First-principles data

| Compound | Symmetry | System | Functional | Remark | eQV_zz/h for ⁶¹Ni [MHz] |
|---|---|---|---|---|---|
| cubic O3Y2 | Ia-3 | nickel-for-yttrium substitution, charge -2, spin 1/2, on the Y site with 6 O at a mean 2.28 Å, about C1 symmetry, nucleus: Ni with 3 O at 2.01 to 2.06 Å, part of the defect and with the most spin | PBEsol on HSE06 geometries | not checked against measurements | 30.9 |